Computed values

Be4FePb (space group #216) by r²SCAN => bulk modulus 130 GPa
Mn4NiC2As (space group P-6m2) by PET-OMat-S (machine-learned potential) => bulk modulus 155 GPa